DFT results

With PET-OMat-S (machine-learned potential), we obtain for Br2 Cl2 Cs1 In1 Rb2 (space group P2/m) (remark: doubtful: the cell and its end members may not have kept one structure) a ΔE_mix vs. P2/m CsRb2InBr4 and P2/m CsRb2InCl4 of 12.84 meV atom⁻¹.